Calculated properties

Calculations on a (110)-oriented LiTlSe2 surface (I-42d) (10.5 Å film) with HSE06 hybrid DFT yield a surface energy γ of 0.32 J m⁻².

With PET-MAD-S 1.6 (machine-learned potential), we obtain for La4AgZn2Al (R-3m) a formation energy per atom of -0.33 eV atom⁻¹.